With HISS, we obtain for a C vacancy near the SiO2/4H-SiC interface on the polar faces (model 3) (in 4H-SiC, 1.2 Å from Si-face SiO2/4H-SiC(0001) interface 1, site coordinated by 4 Si) (remark: one site in one model; shallow levels aren't counted; the defect moves or rebonds away from this site) a stable charge state at the VBM of 4H-SiC of 2 e and an equilibrium defect charge with EF aligned to the bottom of the conduction band of 4H-SiC of -2 e.